DFT results

compound	symmetry	theory	birefringence Δn	refr. index
Li4HgP2	R-3m	r²SCAN, of the electrons alone, at long wavelengths	0.904	2.496
CaPb3Br8	#215	r²SCAN, of the electrons alone	0.000	2.156